Simulation summary

Crystal  Symmetry  Functional  Result
Y3ScRu8  R3m  r²SCAN  volume 17.3 Å³ per atom
Zr3NbC4  R-3m  r²SCAN  electrons per atom (filled shells, Zr 4d) 2.8; electrons per atom (filled shells, Nb 4d) 3.8; electrons per atom (filled shells, C 2p) 3.3; band centre from the Fermi level (filled shells, C 2p) -3.20 eV
tetragonal magnesium cobalt antimonide (MgCoSb)  P4/nmm, #129  r²SCAN  bulk modulus 80 GPa
La3Mg3In8  Immm  r²SCAN  interband ε2 (0.5 eV) 62; interband ε2 (0.75 eV) 45; interband ε2 (1 eV) 48; interband ε2 (1.25 eV) 37; interband ε2 (1.5 eV) 29; interband ε2 (2 eV) 27